Computed values

compound & system & method & remark & result \\
\hline
one molecule of O$_{2}$ on a freestanding graphene monolayer missing one six-membered ring, with one hydrogen atom on each of the 6 pore-edge atoms & at its physisorption site & rev-vdW-DF2 on r²SCAN+rVV10 geometries & - & net magnetic moment 1.99 Bohr magnetons \\
an O vacancy with added 2 F near the interface of monoclinic HfO2(001) on amorphous SiO2 & 0.8 Å into the monoclinic HfO2 from interface 2 & HSE06 & one site in one model & net magnetic moment (spin only) in charge state 0 0.00 Bohr magnetons \\